First-principles data

- rutile-type SiO2(001) surface, t_film = 6.7 Å: PW91 (remark: doubtful: it includes the strain energy of another functional's geometry) surface energy γ 2.7 J m-2; vs experiment: SiO2 (amorphous): mean surface energy = 0.26 J/m² (296 K, total surface energy, anhydrous, heat of solution)
- Ba2Sr3CdO6 (space group #25): PBE+D3 computed band gap 1.8 eV
- WGeSi (space group I4mm), (100) surface, 8.2 Å film: DFT-LDA (remark: doubtful: it includes the strain energy of another functional's geometry) surface energy γ 2.6 J m-2
- Na4Mg4SbP3 (space group #8): MACE-MPA-0 (machine-learned potential) G_VRH 13.81 GPa, E_Hill 35.29 GPa, highest zone-center phonon frequency of the computed cell 410.8 cm⁻¹, mixing enthalpy with respect to P63mc NaMgP and P63mc NaMgSb 25.67 meV per atom, VRH Poisson's ratio 0.278, longitudinal sound velocity vl (polycrystalline) 4.658 km s⁻¹
- Li2TaNbO6(11-20) surface (space group #148), t_film = 10.3 Å: DFT (r2SCAN) surface energy γ 1.2 J m-2
- 1T-HfS2 (space group #164), Sb incorporated on the Hf sublattice (Sb(Hf)), 1-in-9 doping, with +3% equibiaxial strain parallel to (0001): PBE+D3(BJ) ΔE_sub 4.5 eV
- Ga3AlO6 (space group #146), Si incorporated on the Ga sublattice (Si(Ga)) (site 3 of 3), 1 in every 12 substituted: DFT (PBEsol) ΔE_sub 0.1 eV
- ilmenite MgSnO3: DFT (PBEsol) E_form -2.2 eV per atom